| Formula | Space group | System | Method | Remark | Result | observed |
|---|---|---|---|---|---|---|
| TaOs8C | #63 | - | r²SCAN | - | atomic volume 13.7 Å^3/atom | - |
| Pd2C | #59 | - | r²SCAN | - | atomic volume 13.0 Å^3/atom | - |
| Ba2ZnZrS5 | #62 | - | r²SCAN | - | atomic volume 26.5 Å^3/atom | - |
| Y2CoN2 | #139 | double counting: following, bands: r2scan, kelvin: 600 | r2SCAN+DMFT at 600 K | - | magnetic-ion character at the poorer band edge in DMFT, set to 0 if gapless or if a wide band determines the gap 0.00 % | - |
| alpha-Fe2O3 | - | - | r²SCAN | - | calculated density 5.32 g/cc; energy relative to competing phases -80 meV/atom; cohesive energy of the solid 5.26 eV atom⁻¹ | density = 5.3 g/cm³ (haematite, specific gravity), cohesive energy = 2404.3 kJ/mol (298.15 K, atomisation enthalpy at 298 K) |
| BaGe2 | #164 | - | r²SCAN | - | net spin moment 0.00 μ_B/atom | - |
| YSbS3 | Pnma | - | rev-vdW-DF2 | - | net spin moment 0.00 μ_B/atom | - |
| ReCoCu2AuGe | C2/m | - | r²SCAN | - | calculated density 12.90 g/cc; energy relative to competing phases 89 meV/atom; cohesive energy of the solid 4.53 eV atom⁻¹; DOS(EF) 0.49 per eV per atom | - |
| Cs4(OH)I3 | P4mm | - | r²SCAN | - | energy relative to competing phases 23 meV/atom | - |
| ScCuSi(20-21) | #189 | - | r²SCAN | - | γ_surf 1.67 J/m^2 | - |
| Mn2FeCo | P4mm | - | r²SCAN | - | atomic volume 12.3 Å^3/atom | - |
| Lu2RuO5 | #14 | - | HSE | - | enthalpy of formation -2.68 eV atom⁻¹ | - |
| NiSb3O6 | #1 | - | r2SCAN+U+rVV10 | - | calculated density 5.98 g/cc; energy relative to competing phases 41 meV/atom | - |
| CsTiF5 | #62 | - | r2SCAN+rVV10 | - | calculated density 3.83 g/cc; energy relative to competing phases -6 meV/atom; cohesive energy of the solid 5.10 eV atom⁻¹ | - |
| MgMnScO4 | #157 | - | r2SCAN+U | - | atomic volume 11.3 Å^3/atom | - |
| Na2Cd3Se2S4 | C2 | - | r2SCAN+rVV10 | - | calculated density 4.19 g/cc; cohesive energy of the solid 2.90 eV atom⁻¹ | - |
| CrRu | Pmma | double counting: fixed, bands: r2scan, kelvin: 600 | r2SCAN+DMFT at 600 K with a fixed double counting | - | magnetic-ion character at the poorer band edge in DMFT, set to 0 if gapless or if a wide band determines the gap 0.00 % | - |
| MnGeSi2N5 | #14 | - | r²SCAN | - | theoretical minimum direct energy gap 1.32 eV | - |
| Bi2ZrSnS6 | P21/m | - | r2SCAN+rVV10 | - | theoretical electronic band gap 1.14 eV | - |
| ZnCr2(PO4)2 | #15 | - | PBEsol+DMFT at 600 K | - | magnetic-ion contribution to the states at the poorer edge of that gap 81 % | - |
| Sr2Fe3O6Te | #121 | - | r²SCAN | - | net spin moment 0.00 μ_B/atom | - |
| Ti2V5Al | #123 | element: Al, hole: whole | r2SCAN, with a whole hole | may be 1 to 2 eV off in a magnet with no gap | position of the first maximum in the first derivative of the full-core-hole Al K-edge XAS spectrum 1558.7 eV; Al K-edge first-peak energy with a full core hole 1566.2 eV; Al K-edge XANES main peak position with a full core hole 1566.2 eV | - |
| W3Mo3Co4Be2C2 | #216 | along: 1 0 0 | r²SCAN | - | theoretical tensile strength σ_max in the cubic [001] direction 34.9 GPa; tensile strain at maximum stress 12 % | - |
| Cr2GeO5 | #63 | - | r2SCAN+U | - | maximum on-site magnetic moment 2.37 μ_B; magnetic polarization J 0.00 T; FM stabilisation energy against the most favourable competing order -16 meV per magnetic atom | - |